GGA-PBEsol gives CaIn5O8 (space group F-43m) (at 10 GPa) a density of states within about 0.4 eV of the Fermi level of 0.081 states/eV per atom.
WC gives W6Ni7 (space group R-3m) a density of states within about 0.4 eV of the Fermi level of 1.079 states/eV per atom.
MS2 predicts that Hf3NbO8 (space group No. 115) ((001) biaxial strain, ε = -0.75%) (remark: doubtful: the average over energy may be far from the value at the Fermi level itself, and can even change the other way) has a density of states within about 0.4 eV of the Fermi level of 0.314 states/eV per atom.
SOGGA gives Ti5In3 (space group P63/mcm) a density of states within about 0.4 eV of the Fermi level of 1.176 states/eV per atom.
BEEF-vdW gives ordered MoSe1.5Te0.5 (space group No. 2) (P-1 site ordering, fraction of unlike pairs = 41%) a density of states within about 0.4 eV of the Fermi level of 0.318 states/eV per atom.
HSEsol gives Pt6Mn5Cu (space group No. 12) (remark: not the ground state) a density of states within about 0.4 eV of the Fermi level of 0.318 states/eV per atom, a spin polarisation near the Fermi level of -18.90 % and a largest spin moment on one atom of 4.308 μB.
r²SCAN predicts that HfPd6Ag (space group Cmmm) (P4/mmm order) has a density of states within about 0.4 eV of the Fermi level of 0.760 states/eV per atom.
HSE12s predicts that ordered Hf0.5Ti0.5Te2 (space group No. 13) has a density of states within about 0.4 eV of the Fermi level of 0.230 states/eV per atom.
OFR2 gives In2Pt (space group No. 140) (at the lattice parameters of In2Cu) a density of states within about 0.4 eV of the Fermi level of 0.367 states/eV per atom.
r²SCAN predicts that Mg2PdO3 (space group No. 71) (remark: doubtful: a missing or small moment may come from starting with too little spin, or none) has a density of states within about 0.4 eV of the Fermi level of 0.477 states/eV per atom.
GGA-PBEsol gives tetragonal Sr3Ru2O7 ((110) biaxial strain, ε = +2%) a density of states within about 0.4 eV of the Fermi level of 0.573 states/eV per atom, a spin polarisation near the Fermi level of -1.07 % and a largest spin moment on one atom of 0.632 μB.
r²SCAN gives MgMnRu4Ga2 (space group No. 123) (P4/mmm site ordering, fraction of unlike pairs = 33%) a density of states within about 0.4 eV of the Fermi level of 0.747 states/eV per atom, a spin polarisation near the Fermi level of 32.47 % and a largest spin moment on one atom of 3.196 μB.
GGA-PBEsol predicts that MgMoS4 (space group No. 13) has a density of states within about 0.4 eV of the Fermi level of 0.264 states/eV per atom.
rSCAN predicts that CoNi7Si2Ge2 (space group No. 6) (pressure: 15 GPa) has a density of states within about 0.4 eV of the Fermi level of 0.415 states/eV per atom.
OFR2 predicts that TiNb2AlC2 (space group No. 194) (strained +3.38% in shear between [1-100] and [0001]) has a density of states within about 0.4 eV of the Fermi level of 0.307 states/eV per atom.
GGA-PBEsol predicts that Ti2As (space group No. 62) (at the lattice parameters of Ti2P) has a density of states within about 0.4 eV of the Fermi level of 0.756 states/eV per atom.
WC predicts that Ta2WO8 (space group No. 8) has a density of states within about 0.4 eV of the Fermi level of 0.066 states/eV per atom.
GGA-PBEsol predicts that Ir4Fe (space group No. 12) (pressure: 8 GPa) has a density of states within about 0.4 eV of the Fermi level of 0.993 states/eV per atom and a largest spin moment on one atom of 2.104 μB.
GGA-PBEsol gives Ti2FePtNi4Pd4 (space group P1) a density of states within about 0.4 eV of the Fermi level of 0.639 states/eV per atom, a spin polarisation near the Fermi level of -31.17 % and a largest spin moment on one atom of 3.250 μB.
r²SCAN gives Re3ZrS4Te4 (space group No. 160) a density of states within about 0.4 eV of the Fermi level of 0.416 states/eV per atom.
rVV10 gives C12H36Br2P4Tc (space group I-42m) (at 3 GPa) a density of states within about 0.4 eV of the Fermi level of 0.057 states/eV per atom, a spin polarisation near the Fermi level of -80.66 % and a largest spin moment on one atom of 0.673 μB.
rVV10+SOC gives VCrB4 (space group No. 51) (at the lattice parameters of VWB4) a density of states within about 0.4 eV of the Fermi level of 0.544 states/eV per atom, a largest spin moment on one atom of 1.515 μB and a largest orbital moment on one atom, in size of 0.023 μB.
LDA predicts that MnGeSe4 (space group No. 12) (ferromagnetic (010) planes stacked antiferromagnetically) has a density of states within about 0.4 eV of the Fermi level of 0.432 states/eV per atom and a largest spin moment on one atom of 3.201 μB.
HSE predicts that La3Y3Pd8 (space group No. 146) has a density of states within about 0.4 eV of the Fermi level of 0.456 states/eV per atom.